DFT results

rhombohedral HgBi intermetallic (space group R3̄m) | r²SCAN+rVV10 | density: 12.55 g/cm³ | decomposition energy (negative if stable): 186 meV/atom | cohesive energy (E_coh): 1.46 eV/atom | electronic density of states at the Fermi level N(E_F): 0.54 per eV per atom
hexagonal Na₃CoC₃O₃ (space group P6̄2m) | DFT (r2SCAN) | density: 2.31 g/cm³ | decomposition energy (negative if stable): 401 meV/atom | cohesive energy (E_coh): 4.68 eV/atom
trigonal potassium manganese indium arsenide KMnInAs₂ (space group P3m1) | DFT (r2SCAN) | density: 4.47 g/cm³ | cohesive energy (E_coh): 2.99 eV/atom
cubic lead lanthanum oxide Pb₂La₂O₇ (space group Fd3̄m) | DFT (r2SCAN) | density: 8.00 g/cm³ | decomposition energy (negative if stable): -112 meV/atom | cohesive energy (E_coh): 5.36 eV/atom
monoclinic TlSeCl (space group P2) | r²SCAN+rVV10 | density: 6.25 g/cm³ | cohesive energy (E_coh): 2.90 eV/atom
monoclinic CH₂N₂ (space group P2₁) | DFT (r2SCAN) | density: 1.57 g/cm³ | decomposition energy (negative if stable): 69 meV/atom | cohesive energy (E_coh): 4.50 eV/atom
monoclinic NaBiP₂Se₆ (space group P2₁) | r²SCAN+rVV10 | density: 5.04 g/cm³ | decomposition energy (negative if stable): 6 meV/atom | cohesive energy (E_coh): 3.14 eV/atom
trigonal potassium gold telluride KAu₃Te₂ (space group P3̄m1) | r²SCAN+rVV10 | density: 7.86 g/cm³ | decomposition energy (negative if stable): 75 meV/atom | cohesive energy (E_coh): 3.21 eV/atom
tetragonal molybdenum technetium aluminum silicide Mo₂TcAlSi₅ (space group I4mm) | DFT (r2SCAN) | density: 6.31 g/cm³ | decomposition energy (negative if stable): 15 meV/atom | cohesive energy (E_coh): 5.46 eV/atom | electronic density of states at the Fermi level N(E_F): 0.07 per eV per atom
tetragonal AuTl₂ intermetallic (space group I4/mcm) | DFT (r2SCAN) | density: 13.11 g/cm³ | decomposition energy (negative if stable): 21 meV/atom | cohesive energy (E_coh): 2.57 eV/atom | electronic density of states at the Fermi level N(E_F): 0.34 per eV per atom
Li2Ni2IrSi (space group P-3m1) | DFT-PBE | density: 8.69 g/cm³ | decomposition energy (negative if stable): 47 meV/atom | cohesive energy (E_coh): 4.48 eV/atom | electronic density of states at the Fermi level N(E_F): 0.22 per eV per atom
hexagonal rhenium carbide Re₃C (space group P6₃/mmc) | DFT (r2SCAN) | density: 19.09 g/cm³ | decomposition energy (negative if stable): 200 meV/atom | cohesive energy (E_coh): 7.31 eV/atom | electronic density of states at the Fermi level N(E_F): 0.50 per eV per atom
NaAgRh2O4 (space group P2/m) | DFT (r2SCAN) | density: 7.32 g/cm³ | decomposition energy (negative if stable): 112 meV/atom | cohesive energy (E_coh): 4.22 eV/atom
hexagonal scandium hafnium rhenium carbide ScHfReC₃ (space group P6̄m2) | DFT (r2SCAN) | density: 10.85 g/cm³ | decomposition energy (negative if stable): 122 meV/atom | cohesive energy (E_coh): 7.33 eV/atom | electronic density of states at the Fermi level N(E_F): 0.07 per eV per atom
hexagonal barium strontium calcium telluride BaSrCa₂Te₄ (space group P6₃/mmc) | r²SCAN+rVV10 | density: 4.74 g/cm³ | decomposition energy (negative if stable): 30 meV/atom | cohesive energy (E_coh): 4.30 eV/atom
orthorhombic HfBi intermetallic (space group Cmcm) | DFT (r2SCAN) | density: 13.06 g/cm³ | decomposition energy (negative if stable): -10 meV/atom | cohesive energy (E_coh): 4.57 eV/atom | electronic density of states at the Fermi level N(E_F): 0.49 per eV per atom
monoclinic RbGeBrF₃ (space group Cm) | DFT (r2SCAN) | density: 3.75 g/cm³ | decomposition energy (negative if stable): 42 meV/atom | cohesive energy (E_coh): 3.79 eV/atom
hexagonal scandium nickel arsenide ScNiAs (space group P6̄2m) | r²SCAN+rVV10 | density: 6.58 g/cm³ | decomposition energy (negative if stable): 39 meV/atom | cohesive energy (E_coh): 5.13 eV/atom | electronic density of states at the Fermi level N(E_F): 0.29 per eV per atom
orthorhombic Pr₄O₄Se₃ (space group Amm2) | DFT (r2SCAN) | density: 6.32 g/cm³ | decomposition energy (negative if stable): -22 meV/atom [observed: Pr4O4Se3 (phase not stated): density = 6.42 g/cm³ (directly measured density)]
Ta₂AlC MAX phase (space group P6₃/mmc) | DFT (r2SCAN) | density: 11.67 g/cm³ | decomposition energy (negative if stable): 5 meV/atom | cohesive energy (E_coh): 7.37 eV/atom | electronic density of states at the Fermi level N(E_F): 0.31 per eV per atom [observed: density = 11.46 g/cm³]
monoclinic WB₂O₆ (space group Cm) | DFT (r2SCAN) | density: 3.72 g/cm³ | decomposition energy (negative if stable): 46 meV/atom | cohesive energy (E_coh): 6.55 eV/atom
hexagonal Zr₃Mo₃GeP₂ (space group P6̄2m) | DFT (r2SCAN) | density: 7.78 g/cm³ | decomposition energy (negative if stable): 72 meV/atom | cohesive energy (E_coh): 5.82 eV/atom | electronic density of states at the Fermi level N(E_F): 0.61 per eV per atom
tetragonal lanthanum ruthenium gallium germanide LaRu₂GaGe (space group I4mm) | DFT-PBEsol | density: 8.75 g/cm³ | electronic density of states at the Fermi level N(E_F): 0.42 per eV per atom
orthorhombic scandium nickel arsenide Sc₃Ni₂As₃ (space group Imm2) | r²SCAN+rVV10 | density: 5.72 g/cm³ | decomposition energy (negative if stable): 25 meV/atom | cohesive energy (E_coh): 5.17 eV/atom | electronic density of states at the Fermi level N(E_F): 0.11 per eV per atom